formula  system  method  remark  result
(01-12) GaF3 at the fivefold site  ligand transfer F* + HBr → Br* + HF, which hands Br to a top Ga atom (originally bonded to 5 F), cell area 2.01 nm²  ωB97M-V//r2SCAN+rVV10  not checked against measurements  reaction energy (from the separated reactants to the separated products) -0.26 eV; reaction energy (from the separated reactants to the adsorbed products, before desorption) -1.55 eV; desorption energy of the gaseous product 1.29 eV
decomposition AlH(CH3)* → AlH* + CH3* on CuAl(001) in its η2 phase (Al/Cu-terminated, axes b < c < a)  -  RPBE//rev-vdW-DF2  this method puts whole depositions too far uphill  reaction energy (each species adsorbed separately) 0.15 eV
elementary step SiH2I2* → SiHI2* + H* on CoSi(100) (Co/Si termination, CO precoverage 3.4 nm⁻²)  A = 1.17 nm²  optB88-vdW//rev-vdW-DF2  not checked against measurements; an adsorbed state may be short-lived  reaction energy (each species adsorbed separately) 0.05 eV
*H2O → *OH + *H on CO*-precovered Mo(110), 12.5 CO* nm⁻²  A = 1.12 nm²  r2SCAN+rVV10//rev-vdW-DF2  not checked against measurements  reaction energy (each species adsorbed separately) -1.25 eV
(10-10) surface of fluorinated wurtzite-type ZnO, 11.9 F atoms/nm²  ligand transfer F* + SiF3Cl → Cl* + SiF4, which hands Cl to a top Zn atom (originally bonded to 4 F and 1 O), cell area 1.34 nm²  rev-vdW-DF2//r2SCAN+rVV10  not checked against measurements; other bonds change too; the surface is metastable, as it has a lower form  reaction energy (from the separated reactants to the adsorbed products, before desorption) -0.60 eV
the reaction Ni(tmeda)Cl2* → Ni(CH3N(CH2)CH2CH2N(CH3)CH3)Cl2* + H* on Al/Ni-terminated NiAl(110)  tmeda: tetramethylethylenediamine  optB88-vdW//rev-vdW-DF2  this method puts whole depositions too far uphill  reaction energy (each species adsorbed separately) -0.28 eV
reaction Mo(Cp)* + H* → Mo* + CpH* on Mo/N-terminated β-Mo2N(001)  -  optB88-vdW//rev-vdW-DF2  this method puts whole depositions too far uphill  reaction energy (each species adsorbed separately) 0.73 eV
the reaction CHNH* → HCN* + H* on Al/Ru-terminated RuAl(110)  -  optB88-vdW//rev-vdW-DF2  not checked against measurements  reaction energy (each species adsorbed separately) -0.28 eV
CCHCC(O)CH2CH2CC* dissociation into CCCH2CH2CO* and CCHC* on Ir(100)  -  r2SCAN+rVV10//rev-vdW-DF2  not checked against measurements  reaction energy (each species adsorbed separately) 0.17 eV
splitting of surface-bound SiClF3 into surface-bound SiF3 and one chlorine adatom on the nickel/silicon-terminated (010) face of NiSi (b the shortest axis, c the longest)  -  r2SCAN+rVV10//rev-vdW-DF2  not checked against measurements  reaction energy (each species adsorbed separately) -1.15 eV
(110)-oriented silicon in which every top surface atom carries one F atom  etch step (*Si)(*SiF)2SiF + F2(g) → (*Si)(*SiF)SiF2 + *SiF2 (F2 breaking the Si-Si chain bond), in-plane cell area of 1.25 nm²  rev-vdW-DF2//r2SCAN+rVV10  not checked against measurements; the molecule's second half may instead land elsewhere or escape  reaction energy (from the separated reactants to the product) -6.48 eV
reaction Ta((CH3)3CN)(N(CH3)2)2(NH2)* → Ta((CH3)3CN)(N(CH3)2)2(NH)* + H* on N-terminated ε-TaN(10-11)  -  r2SCAN+rVV10//rev-vdW-DF2  this method puts whole depositions too far uphill  reaction energy (each species adsorbed separately) -0.64 eV
bond cleavage in AlH(CH3)2* yielding Al(CH3)2* and H* on the Al/Sc-terminated (111) facet of Al3Sc decorated with Sc adatoms at 10.3 nm⁻²  A = 1.16 nm²  optB88-vdW//rev-vdW-DF2  this method puts whole depositions too far uphill; the program warned about an electronic state; it may split as it lands  reaction energy (each species adsorbed separately) -0.51 eV
reaction Rh(CH2CHCHCH2)(Cp)* + O* → Rh(CH2CHCHCH)(Cp)* + OH* on Rh(100)  -  rev-vdW-DF2  this method puts whole depositions too far uphill; an adsorbate's ring lies on the surface, and has nearly left its metal  reaction energy (each species adsorbed separately) -0.39 eV
HCOOH(a) → CHOH(a) + O(a) on Ru(0001) precovered with 2.9 trimethylenemethane/nm²  1.02 nm² cell, tmm: trimethylenemethane  r2SCAN+rVV10//rev-vdW-DF2  not checked against measurements; an adsorbed state may be short-lived  reaction energy (each species adsorbed separately) -0.16 eV
(101) face of α-cristobalite (SiO2) bearing 4.9 single silanols (≡Si–OH) per square nanometre  reaction O-GaMe2* + MeNH2 → O-GaMe(NHMe)* + CH4 (co-reactant's ligand exchange; following O-H* + GaMe3 → O-GaMe2* + CH4; the grafted Ga is bonded to one O and one OH of the surface), simulation cell of area 1.63 nm²  HSE06-D3(BJ)//r2SCAN+rVV10 with a ωB97M-V cluster correction  not checked against measurements  reaction energy (from the separated reactants to the separated products) -0.29 eV; reaction energy (from the separated reactants to the adsorbed products, before desorption) -0.41 eV; desorption energy of the gaseous product 0.11 eV